Calculated properties

Calculations on GaTe3Cl4 (space group P1) with r2SCAN+rVV10 yield a density ρ of 3.82 g/cm3, an energy relative to competing phases of 13 meV/atom and a cohesive energy of the solid of 2.80 eV atom⁻¹.